Calculated properties

V5W3Pd4 (I4mm), I4mm order with 33% unlike pairs
functional: optB88-vdW
remark: doubtful: it includes the strain energy of another functional's geometry
ΔE relative to the I4mm ordered structure (50% unlike pairs): -27.86 meV/atom